Calculated properties

crystal & space group & system & method & remark & result \\
\hline
alpha-quartz silicon dioxide & - & Ge–C defect pair (Ge_Si–C_Si), charge +1, C1 symmetry, local vibrational mode: the highest of 2 & HSE06 at r2SCAN's lattice & its lab check passed, but had no case like this & harmonic wavenumber 1567 cm-1 \\
hafnium zirconate & Pc & H–F defect pair (H_i–F_O), polar orthorhombic phase, Hf and Zr in alternate (001) planes, charge -2, at a 3-fold site of O, C1 symmetry, local vibrational mode: the highest of 3 & HSE06 at r2SCAN's lattice & - & harmonic wavenumber (96-site cell, one k-point) 1713 cm-1 \\